Computed values

TiMo3S5Te3 (P3m1) by rVV10 -> DOS near EF (about ±0.4 eV) 0.314 states/eV per atom
CoAl₂ (P4/mmm) by GGA-PBEsol -> DOS near EF (about ±0.4 eV) 0.448 states/eV per atom, Hill-averaged shear modulus GH 79.23 GPa, Young's modulus (Voigt–Reuss–Hill average) 198.0 GPa, ω_max(Γ) of the simulation cell 417.4 cm⁻¹, Poisson's ratio (Hill) 0.250, longitudinal sound velocity vl (polycrystalline) 7.439 km s⁻¹
MgZrZn (P4/nmm) by HSEsol -> DOS near EF (about ±0.4 eV) 0.449 states/eV per atom
Ga₃AlN₃As (Pm) by SCAN -> DOS near EF (about ±0.4 eV) 0.048 states/eV per atom
Sn5GeSi3C3 (Cm), +1% biaxial strain in the (010) plane by GGA-PBEsol -> DOS near EF (about ±0.4 eV) 0.143 states/eV per atom, strain energy per atom 2.294 meV/atom, average in-plane stress (tensile positive) 1.777 GPa
Ti₈Mo₂NiPt (I4/mmm), biaxial ε∥ = -1.5%, (100) plane by GGA-PBEsol -> DOS near EF (about ±0.4 eV) 1.263 states/eV per atom, strain energy per atom 4.582 meV/atom, average in-plane stress (tensile positive) -3.208 GPa
YNi2GeAs (Fmm2) by HSE -> DOS near EF (about ±0.4 eV) 0.327 states/eV per atom
LaNiMnGe₂ (F222) by GGA-PBEsol -> DOS near EF (about ±0.4 eV) 0.715 states/eV per atom, spin polarization around the Fermi energy 1.47 %, ω_max(Γ) of the simulation cell 277.2 cm⁻¹, maximum local spin moment 3.026 Bohr magnetons
Sc₂CuAg₂ (I4/mmm) by GGA-PBEsol -> DOS near EF (about ±0.4 eV) 0.697 states/eV per atom, ω_max(Γ) of the simulation cell 242.8 cm⁻¹
Nb₄Co₃Ir (I4/mmm) by HSE12s -> DOS near EF (about ±0.4 eV) 0.854 states/eV per atom, ω_max(Γ) of the simulation cell 278.1 cm⁻¹, energy of mixing ΔE_mix (reference states: NbIr and NbCo, both in space group P4/mmm) 7.119 meV/atom
ScBi₅Ga₂O₂ (I4/mmm) by rev-vdW-DF2 -> DOS near EF (about ±0.4 eV) 0.551 states/eV per atom
Sn5Ge4C3 (Cm) by HSE (remark: doubtful) -> DOS near EF (about ±0.4 eV) 0.227 states/eV per atom
ZrFe5 (F-43m) by LDA -> DOS near EF (about ±0.4 eV) 0.724 states/eV per atom, spin polarization around the Fermi energy -27.76 %, maximum local spin moment 2.929 Bohr magnetons
W₄Si₃C (Fmm2) by AM05 -> DOS near EF (about ±0.4 eV) 0.349 states/eV per atom
ZrTiZn₁₀ (C2/m) by LDA -> DOS near EF (about ±0.4 eV) 0.428 states/eV per atom
TiMo₂Ga₉ (Fmmm) by vdW-DF3-opt1 -> DOS near EF (about ±0.4 eV) 0.423 states/eV per atom
Sn₃Sb₂Se₆ (P3̄1m) by LDA+SOC -> DOS near EF (about ±0.4 eV) 0.178 states/eV per atom
Ti₃Ta₃Al₂C₄ (P3m1) by GGA-PBEsol -> DOS near EF (about ±0.4 eV) 0.310 states/eV per atom, Hill-averaged shear modulus GH 144.9 GPa, Young's modulus (Voigt–Reuss–Hill average) 350.5 GPa, elastic stiffness c11 391.1 GPa, elastic stiffness c12 99.42 GPa, elastic stiffness c13 120.9 GPa
TaNb₂N₃ (P6₃mc) by r²SCAN -> DOS near EF (about ±0.4 eV) 0.291 states/eV per atom
ZrTiN2 (C2/m) by r2SCAN+rVV10 -> DOS near EF (about ±0.4 eV) 0.384 states/eV per atom
Hf3Ta2NbC6 (P-3m1), on the lattice of Ti3Ta2NbC6 by r²SCAN -> DOS near EF (about ±0.4 eV) 0.240 states/eV per atom
MgZrRh (P4/nmm) by r2SCAN+rVV10 -> DOS near EF (about ±0.4 eV) 0.565 states/eV per atom
Zr₄TeS₃ (Pmm2) by r²SCAN -> DOS near EF (about ±0.4 eV) 0.467 states/eV per atom, ω_max(Γ) of the simulation cell 350.6 cm⁻¹
Pt₃GeSe₄Te₄ (Cm) by r2SCAN+rVV10 -> DOS near EF (about ±0.4 eV) 0.244 states/eV per atom, Hill-averaged shear modulus GH 25.77 GPa, Young's modulus (Voigt–Reuss–Hill average) 64.16 GPa, ω_max(Γ) of the simulation cell 204.2 cm⁻¹, Poisson's ratio (Hill) 0.245, longitudinal sound velocity vl (polycrystalline) 2.974 km s⁻¹